Simulation summary

Within RPBE//rev-vdW-DF2, PF2(ads) → PF(ads) + F(ads) on the Mo(110) surface (remark: not checked against measurements) is found to have a reaction energy with each species adsorbed separately of -1.13 eV.